Simulation summary

Formula	Symmetry	Functional	Electronic permittivity by r2SCAN
ordered Cd<sub>0.8</sub>Zn<sub>0.2</sub>Te	R3m	r2SCAN meta-GGA	7.61
CaMg2F6	C2/m	r2SCAN meta-GGA	1.93
HfSi<sub>2</sub>O<sub>6</sub>	P4<sub>2</sub>/mnm	r2SCAN meta-GGA	3.78
Sc<sub>3</sub>NS<sub>3</sub>	Pnma	r2SCAN meta-GGA	7.75
Hg<sub>3</sub>Te<sub>2</sub>Br<sub>2</sub>	I2<sub>1</sub>3	r2SCAN meta-GGA	6.80
BaTe3	P-421m	r2SCAN meta-GGA	10.40
Bi<sub>4</sub>O<sub>4</sub>Se<sub>3</sub>	Cm	r2SCAN meta-GGA	11.48
ordered MgTe<sub>0.75</sub>S<sub>0.25</sub>	P-4m2	r2SCAN meta-GGA	4.79
K2NaInF6	Fm-3m	r2SCAN meta-GGA	2.00
MgZnTeSe	R3m	r2SCAN meta-GGA	5.83
Ra<sub>5</sub>Ta<sub>4</sub>O<sub>15</sub>	P-3m1	r2SCAN meta-GGA	4.38
MgHg<sub>2</sub>CdSe<sub>4</sub>	I-42m	r2SCAN meta-GGA	7.71
Sc2ZrO5	Cmcm	r2SCAN meta-GGA	3.97
chalcopyrite-ordered GaSb<sub>0.5</sub>As<sub>0.5</sub>	-	r2SCAN meta-GGA	13.23
NaSmSe<sub>2</sub>	R-3m	r2SCAN meta-GGA	5.53
ZnZrCl6	P-31c	r2SCAN meta-GGA	3.44